DFT results

| Crystal | Space group | Case | lab value | Theory | Remark | Result |
|---|---|---|---|---|---|---|
| hcp Cu | - | - | - | PBE | without LO-TO splitting | top optical phonon 245 cm-1 |
| 2H-SiC | P63mc | -1.2% biaxial strain in the (10-10) plane | unstrained SiC (α, P63mc): electron mass 0.6 m_e (averaged effective mass) | AM05 | - | mean electron mass 0.35 m_e |
| ZrCrN2 | P-6m2 | - | - | WC | not the ground state | density of states within about 0.2 eV of the Fermi level 0.461 states/eV per atom; mean Fermi velocity 4.070 10⁵ m/s; spin polarisation near the Fermi level 23.75 %; largest spin moment on one atom 2.834 μB |
| CdFe2O4 | #141 | -1% isotropic strain within the (001) plane | - | PBEsol | - | volume 11.5 Å³/atom |
| AuSn4 | Ccce | on the lattice of IrSn4 | - | LAK | doubtful | density of states within about 0.2 eV of the Fermi level 0.339 states/eV per atom |
| In2SeS | P63mc | - | - | PBEsol+D3 | - | hole mass (harmonic mean over directions) 0.171 m_e |
| Ni3Al2 | P4/mmm | +2.25% biaxial strain in the (001) plane | - | PBEsol | - | net moment 0.01 μB/atom |
| Sn2Ge5Si5 | #156 | uniaxial strain ∥ [11-20]: +3% | - | GFN1-xTB (tight binding) | - | energy relative to the unstrained cell 4.876 meV/atom; uniaxial stress, positive in tension 2.193 GPa |
| LuYO3 | #156 | - | - | SevenNet-l3i5 (machine-learned potential) | - | elastic constant C44 75.41 GPa; Poisson's ratio (Hill average) 0.387; longitudinal speed of sound in a polycrystal 4.970 km/s; transverse speed of sound in a polycrystal 2.133 km/s; elastic Debye temperature 302.6 K |
| Cu3In5Sn3Sb | Amm2 | +1.6% uniaxial strain along [010] | - | revPBE+D3(BJ) | - | density of states within about 0.4 eV of the Fermi level 0.409 states/eV per atom |
| MgCdZn2S4 | #6 | - | - | PBE+D3(BJ) | - | theoretical band gap 2.08 eV |
| SnTiN2 | #166 | - | - | MACE-MPA-0 (machine-learned potential) | without LO-TO splitting | top optical phonon 470 cm-1 |
| Pa3Sb4 | I-43d | - | - | r2SCAN | - | theoretical band gap 0.00 eV |
| TaVMoO8 | Cm | -2.25% biaxial strain in the (010) plane | - | PBEsol | - | longest distance from Ta to its first shell of neighbours 2.043 Å; strain normal to the (010) plane 1.235 % |
| Fe3NiB4 | #6 | - | - | PBE | - | density of states within about 0.2 eV of the Fermi level 0.577 states/eV per atom; spin polarisation near the Fermi level -61.01 %; largest spin moment on one atom 1.025 μB |
| cubic perovskite CsPbBr3 | - | - | - | GW (G0W0 from PBE) | - | theoretical band gap 2.50 eV |